[HSE06] GaAl₂PSb₂ (Cm, monoclinic), (010) slab, slab thickness = 6.3 Å: electron affinity = 4.8 eV
[r²SCAN] ordered Hg₀.₆Zn₀.₄Te (Imm2, orthorhombic), (010) slab, slab thickness = 11.2 Å: electron affinity = 4.0 eV
[r²SCAN] In₃Al₂N₄As (R3m, rhombohedral), (112̄0) slab, slab thickness = 3.5 Å: electron affinity = 3.8 eV
[r²SCAN+rVV10] CoSeBr (C2/m, monoclinic), two-dimensional (2D) nanosheet, thickness of 4 layers: electron affinity = 4.7 eV
[LDA] alpha-Li₂O, (311) slab, slab thickness = 9.7 Å: electron affinity = 1.8 eV
[HISS] CsGdTe₄ (P4/nbm, tetragonal), (100) slab, slab thickness = 6.8 Å: electron affinity = 3.6 eV
[r²SCAN+D3(BJ)] SiAsS (P1̄, triclinic), two-dimensional (2D) nanosheet, layer count 1: electron affinity = 3.7 eV
[HISS] SrAgBi (P63mc), (11-20) surface, 4.9 Å film: electron affinity = 3.1 eV
[HSE06] K5H3F2 (C2/m), (010) surface, 7.7 Å film: electron affinity = 0.7 eV
[GGA-PBEsol] AgHgSI (P2₁2₁2₁, orthorhombic), (010) slab, slab thickness = 7.6 Å: electron affinity = 4.1 eV
[HSE06@PBE] GaAl₂As₃ (P3m1, trigonal), (112̄0) slab, slab thickness = 8.0 Å: electron affinity = 3.8 eV
[r²SCAN] PbTe₂ (Pnnm, orthorhombic), (001) slab, slab thickness = 9.5 Å: electron affinity = 3.8 eV
[r²SCAN+D3(BJ)-ATM] Li2BrI (Cm), (010) surface, 6.5 Å film: electron affinity = 1.6 eV
[r²SCAN] Cd₄HgS₃Te₂ (Cm, monoclinic), (010) slab, slab thickness = 6.5 Å: electron affinity = 3.9 eV
[GGA-PBEsol] Ba2CaTeO6 (Fm-3m), (110) surface, 5.9 Å film: electron affinity = 2.8 eV
[TASK] ScInSe₂ (R3̄m, rhombohedral), (112̄0) slab, slab thickness = 9.6 Å: electron affinity = 3.0 eV
[HSE06] LuBiO₃ (R3c, rhombohedral), (112̄0) slab, slab thickness = 11.8 Å: electron affinity = 2.7 eV
[r²SCAN] MgHg₂Zn₂Te₅ (Imm2, orthorhombic), (100) slab, slab thickness = 8.9 Å: electron affinity = 4.0 eV
[optB86b-vdW] Sn2GeSi (P21/m), (001) surface, 20.9 Å film, hydrogen-capped: electron affinity = 4.3 eV
[HSE06] AgAlS2 (Pna21), (010) surface, 3.9 Å film: electron affinity = 3.1 eV
[vdW-DF3-opt1] BaAsF (C2/m, monoclinic), (010) slab, slab thickness = 6.7 Å: electron affinity = 2.4 eV
[rev-vdW-DF2] LaH₂I (P3̄m1, trigonal), two-dimensional (2D) nanosheet, layer count 1: electron affinity = 3.9 eV
[r²SCAN] ZrS2I2, Te substituting for S (site 2 of 2) in a sheet, 1 in 12: electron affinity = 4.6 eV
[r²SCAN+rVV10] RbKZn₂P₂ (P3̄m1, trigonal), (112̄0) slab, slab thickness = 8.1 Å: electron affinity = 2.1 eV